Within WC, a (110) slab of HfCu$_2$In (space group Fm$\bar{3}$m) (8.9 Å thin film) is found to have a DOS within ~0.2 eV of E$_F$ of 0.469 states/eV per atom.
A Si substitutional on As in BaSbAs (space group P3m1) (1 of 9 replaced) was studied in r2SCAN+rVV10, where its substitution energy equals 0.98 eV.
The (010) surface of SrCuMnTe3 (space group P21/m) (4.1 Å film) was studied in PBEsol+SOC, where its CBM depth below vacuum equals 4.80 eV.
HgZn3STe3 (space group P3m1) was studied in DFT-HSE06, where its theoretical min. direct gap equals 0.501 eV and its harmonic mean of the directional hole effective masses equals 0.236 m₀.
Within DFT-r2SCAN, a (110) slab of CoPdNi$_2$ (space group P4/mmm) (5.4 Å thin film) is found to have a mean NN distance of 2.431 angstrom, a vertical distance between the film's topmost and bottommost nuclei of 3.959 angstrom and a minimum distance between any two atoms of 2.354 angstrom.
Within SCAN+rVV10, a neutral S vacancy defect in ordered Mg$_{0.5}$Cd$_{0.5}$S$_{0.5}$Te$_{0.5}$ (space group I2$_1$2$_1$2$_1$) (vs. pure elements, 32 atoms/cell) (remark: doubtful: it includes the strain energy of another functional's geometry) is found to have a ΔE$_f$ of 3.55 eV.
Within PET-OMat-S+D3(BJ) (machine-learned potential), Hf4IrRh3As4 (space group P-43m) is found to have a bulk modulus of 166 GPa.
Within SCAN+rVV10, Ga2SiGeO6 (space group P31m) is found to have a CBM effective mass of 0.33 m₀.
A Sb substitutional on Si in SiWO$_5$ (space group C2/c) (1 of 4 replaced) was studied in DFT-PBEsol, where its M$_{tot}$ per cell equals 1 μ_B and its largest atomic spin magnetic moment equals 0.106 μ_B.
Within SevenNet-l3i5 (machine-learned potential), the (100) surface of TiAg4 (space group I4/m) (6.4 Å film) is found to have a surface energy per unit area of 1.23 J/m².
Within r2SCAN+SOC, the (11-20) surface of CaYRh4Sn2 (space group P-6m2) (8.9 Å film) (remark: doubtful: it includes the strain energy of another functional's geometry) is found to have a surface energy per unit area of 1.32 J/m².
Within DFT-r2SCAN, the (110) surface of RhPt3 (space group P4/mmm) (7.8 Å film) is found to have a mean NN distance of 2.692 angstrom, a vertical distance between the film's topmost and bottommost nuclei of 5.741 angstrom and a minimum distance between any two atoms of 2.665 angstrom.
Within PET-OMat-S (machine-learned potential), ZrTiNi$_2$InSb (space group Fdd2) is found to have a mean atomic volume of 18.5 Å³ per atom.
ordered Hf$_{0.25}$Zr$_{0.75}$S$_{1.75}$Se$_{0.25}$ (space group P3m1) was studied in M06, where its theoretical width of the largest electronic gap close to E$_F$ equals 1.973 eV and its theoretical energy separation between the highest filled and lowest empty states equals 1.973 eV.
NbIr$_4$Al$_5$ (space group P4/mmm) was studied in DFT-r2SCAN, where its DOS within ~0.2 eV of E$_F$ equals 0.223 states/eV per atom.
ordered FeSbSe$_{0.25}$S$_{0.75}$ (space group P1) was studied in DFT-PBEsol, where its mixing energy relative to FeSbSe and FeSbS in the P21/c structure equals 8.180 meV per atom.
Within DFT-PBEsol, CrPt$_2$ (space group Fmmm) (remark: doubtful: it relaxed to a cell whose proportions differ from the given one's by over 8%) is found to have a DOS within ~0.4 eV of E$_F$ of 0.728 states/eV per atom and a largest atomic spin magnetic moment of 2.057 μ_B.
Within r2SCAN+rVV10, a Sn substitutional on Ru in CsCl-type RuAl (1 of 16 replaced) (remark: doubtful: it includes the strain energy of another functional's geometry) is found to have a substitution energy of 1.11 eV.
TaRhCuNi3 (space group R3m) was studied in DFT-PBEsol, where its ΔE$_f$ equals -0.26 eV/atom.
Within DFT-PBEsol, a neutral Sc-on-Al antisite (site 1 of 2) in ordered Sc$_{0.375}$In$_{0.375}$Al$_{0.25}$N (space group P3m1) (vs. pure elements, 32 atoms/cell) is found to have a ΔE$_f$ of -0.58 eV.
Within DFT-r2SCAN, a Ge substitutional on P (site 4 of 4) in GaAl$_5$P$_4$As$_2$ (space group Cm) (1 of 12 replaced) is found to have an a-axis length of 14.57 angstrom, a b-axis length of 3.917 angstrom, a cell length c of 9.375 angstrom, an average bond length at the dopant site (4 nearest neighbors) of 2.436 angstrom and a ΔV$_{atom}$/V$_{atom}$ of 0.879 %.
An Al substitutional on In in Bi2Te3-type In$_2$Te$_3$ (space group R$\bar{3}$m) (1 of 14 replaced) was studied in r2SCAN+D3(BJ) (remark: doubtful: it includes the strain energy of another functional's geometry), where its substitution energy equals -0.06 eV.
Within r2SCAN+D3(BJ), TaW$_3$S$_4$Se$_4$ (space group Cm) is found to have an a-axis length of 25.32 angstrom, a b-axis length of 3.277 angstrom and a cell length c of 5.668 angstrom.
A (110) slab of La$_3$AuZn$_2$ (space group P4/mmm) (5.3 Å thin film) was studied in HISS (remark: doubtful: it includes the strain energy of another functional's geometry), where its surface energy per unit area equals 0.90 J/m².
V$_3$S$_4$ (space group C2/m) was studied in DFT-PBEsol, where its DOS within ~0.4 eV of E$_F$ equals 0.598 states/eV per atom, its degree of spin polarisation around E$_F$ equals 10.54 % and its largest atomic spin magnetic moment equals 1.469 μ_B.
Within r2SCAN+SOC, a (100) slab of KPdH (space group Cmcm) (10.9 Å thin film) (remark: doubtful: it includes the strain energy of another functional's geometry) is found to have a surface energy per unit area of 0.34 J/m².
An Au substitutional on Ti in Ti$_2$Rh (space group I4/mmm) (1 of 18 replaced) was studied in DFT-HSE06, where its DOS within ~0.4 eV of E$_F$ equals 0.405 states/eV per atom.
Within DFT (LDA), BaPd$_5$Au$_7$ (space group Imm2) is found to have a DOS within ~0.4 eV of E$_F$ of 0.501 states/eV per atom.
The (100) surface of CsNa2H3 (space group Immm) (8.2 Å film) was studied in HSEsol, where its valence band maximum below the vacuum level equals 4.52 eV.
ordered In$_{0.6}$Ga$_{0.4}$As$_{0.6}$Sb$_{0.4}$ (space group I$\bar{4}$m2) was studied in DFT-r2SCAN, where its a-axis length equals 4.323 angstrom and its cell length c equals 30.68 angstrom.
BaIrAs$_2$ (space group Cmcm) was studied in DFT-PBEsol, where its min. optical phonon freq. at Γ (imag. as negative) equals 64.73 cm-1.
Within DFT-r2SCAN, a Zn substitutional on Ti in A15 Ti$_3$Ir (dopant: Zn, 16.7%) is found to have an average bond length at the dopant site (14 nearest neighbors) of 2.886 angstrom and a ΔV$_{atom}$/V$_{atom}$ of -2.039 %.